DFT results

crystal & case & functional & remark & smallest-magnitude principal value of the ¹¹⁵In hyperfine tensor [MHz] & principal ¹¹⁵In hyperfine coupling constant of intermediate magnitude [MHz] & largest-magnitude principal component of the indium-115 hyperfine interaction [MHz] \\
\hline
bixbyite In$_{2}$O$_{3}$ & C$_{\mathrm{O}}$, charge +3, spin 1/2, about C1 symmetry, nucleus: In with 6 O at 2.13 to 2.20 Å, 6.4 Å from the atom with the most spin & HSE06 & this charge is never the stable one; the isotropic part lacks core polarization & 64.5 & 64.6 & 70.6 \\